DFT results

Within PBE+D3(BJ), a neutral As interstitial in zinc-blende GaAs [F-43m] (32-atom cell, As-rich) (remark: doubtful: it includes the strain energy of another functional's geometry) is found to have a formation energy E_f of 3.36 eV.
Within LAK, an In_Ga (q = 0) center (site 1 of 3) in InGaAs₂ [P1] (24-atom cell, μi = μi(pure element)) (remark: doubtful: it includes the strain energy of another functional's geometry) is found to have a formation energy E_f of 0.33 eV.
A neutral Se vacancy (site 2 of 4) in TaMo3S4Se4 [P3m1] (36-atom cell, from the pure elements) was studied in optB88-vdW (remark: doubtful: it includes the strain energy of another functional's geometry), where its formation energy E_f equals 2.70 eV.
A V_Cu (q = 0) center in NiCuAl [P3m1] (27-atom cell, μi = μi(pure element)) was studied in DFT-PBE, where its formation energy E_f equals 1.18 eV.
Within AM05, a V_In (q = 0) center (site 3 of 4) in In₄PAs₃ [R3m] (32-atom cell, μi = μi(pure element)) (remark: doubtful: it includes the strain energy of another functional's geometry) is found to have a formation energy E_f of 3.86 eV.
Within MACE-MPA-0 (machine-learned potential), a V_Ca (q = 0) center in CaAu₅ [F4̄3m] (24-atom simulation cell, Ca-rich chemical potentials) is found to have a formation energy E_f of 3.25 eV.
A V_Se (q = 0) center in W₂S₃Se [P3m1] (24-atom cell, μi = μi(pure element)) was studied in vdW-DF2 (remark: doubtful: it includes the strain energy of another functional's geometry), where its formation energy E_f equals 1.01 eV.
Within RPBE, a neutral Fe-on-Co antisite in Fe2Co [R32] (24-atom cell, Fe-rich) (remark: doubtful: it includes the strain energy of another functional's geometry) is found to have a formation energy E_f of 0.84 eV.
Within r2SCAN+SOC, a neutral N vacancy (site 4 of 5) in Zr2TaNb5N5 [Pmm2] (26-atom cell, from the pure elements) (remark: doubtful: it includes the strain energy of another functional's geometry) is found to have a formation energy E_f of 3.01 eV.
Within DFT (LDA), a neutral Ga vacancy in YGa2 [P6/mmm] (24-atom cell, Y-rich) (remark: doubtful: it includes the strain energy of another functional's geometry) is found to have a formation energy E_f of 0.91 eV.
An Oᵢ (q = 0) center in rutile ruthenium oxide (24-atom simulation cell, Ru-rich chemical potentials) was studied in DFT-PBEsol, where its formation energy E_f equals 4.61 eV.
Within DFT (LDA), a V_Ge (q = 0) center in MoGeSi [I4mm] (27-atom cell, μi = μi(pure element)) (remark: doubtful: it includes the strain energy of another functional's geometry) is found to have a formation energy E_f of 2.73 eV.
A Cᵢ (q = 0) center in Re₂C [P6₃/mmc] (24-atom simulation cell, Re-rich chemical potentials) was studied in DFT-r2SCAN (remark: doubtful: it includes the strain energy of another functional's geometry), where its formation energy E_f equals 3.55 eV.
Within rVV10, a neutral W-on-Mo antisite (site 1 of 3) in WMo3Se6Te2 [P3m1] (36-atom cell, from the pure elements) (remark: doubtful: it includes the strain energy of another functional's geometry) is found to have a formation energy E_f of 0.52 eV.
Within DFT-PBE, a V_S (q = 0) center in wurtzite zinc(II) sulfide (36-atom simulation cell, Zn-rich chemical potentials) is found to have a formation energy E_f of 1.96 eV.
Within DFT-PBE, a V_O (q = 0) center (next to 1 Hf and 1 Ti) in Pb₂HfTiO₆ [P4mm] (30-atom cell, μi = μi(pure element)) is found to have a formation energy E_f of 4.85 eV.